Computed values

BaCa2Sb2 (P-3m1) was studied in r2SCAN + spin-orbit coupling, where its intrinsic Seebeck coefficient at 900 K equals -571 μV/K.
Within r2SCAN + spin-orbit coupling, holes in LuAuSi (P-6m2) (remark: The undoped crystal's own electrons and holes change the coefficient by 10 μV/K or more up to 10²⁰ per cm³ at 300 K, up to 10²⁰ at 600 K and up to 10²¹ at 900 K, and the second set's often at heavier doping and lower temperature too. Those values, of which some even have their sign reversed, hang on the overlap, and on giving electrons and holes the same relaxation time. r2SCAN can close a real gap. HSE06 gives these bands no gap) is found to have a thermopower S with 1e+18 carriers/cm³ at 600 K of -18 μV/K, a thermopower S with 1e+19 carriers/cm³ at 600 K of -18 μV/K, a thermopower S with 1e+20 carriers/cm³ at 600 K of -15 μV/K and a thermopower S with 1e+21 carriers/cm³ at 600 K of 6 μV/K.